tetragonal La₄Si₂O₇S₃ in I4₁/amd, hydrogen interstitial, in the growth that favours it most
functional: r²SCAN with HSE06 band edges
formation energy at the VBM for charge state +1: -0.77 eV
formation energy at the VBM for charge state -1: 4.25 eV

tetragonal GaAg₂BS₄ in I4̄, beryllium at the boron position, in the growth that favours it most
functional: r²SCAN with HSE06 band edges
defect formation energy with E_F halfway between the VBM and CBM: -0.18 eV

monoclinic SnPt₂S₆ in C2/m, chlorine at the sulfur position, site 4i at 0.33 0 0.9
functional: r²SCAN+rVV10 with HSE06 band edges
remark: further charges may be stable
luminescence band width at 300 K for capture of a hole by the defect with charge 0: 0.41 eV

orthorhombic potassium tritelluride (100) surface in Pnma, Te termination above K₂Te
functional: r²SCAN+rVV10
vertical relaxation of surface tellurium (negative towards the centre of the slab): -0.19 angstrom

rock salt magnesium sulphide (100) surface, MgS termination above MgS
functional: r2SCAN
vertical relaxation of surface magnesium (negative towards the centre of the slab): -0.12 angstrom
vertical relaxation of surface sulfur (negative towards the centre of the slab): 0.07 angstrom

tetragonal indium monofluoride (001) surface in P4/nmm, In termination above 2 F
functional: r²SCAN+rVV10
surface energy γ: 0.25 J/m2

monoclinic Ag₂LaF₆ (201̄) surface in C2/m, F termination above Ag, F and F
functional: r2SCAN
site-projected magnetic moment of the outermost Ag atoms: 0.34 μB

BaTa2O6 in P-31m, K on Ba's site
functional: r²SCAN with HSE06 band edges
E_ZPL (electron capture, initial charge 0): 4.89 eV
reorganization energy for electron capture by the q = 0 defect: 1.71 eV
mean energy of the phonons coupled to electron capture by a center of charge 0: 54 meV
Huang–Rhys factor (lower bound) for electron capture in the 0 charge state: 31.8
classical electron capture barrier for charge state 0: 1.49 eV
vertical emission energy for radiative electron capture by the 0 state: 3.18 eV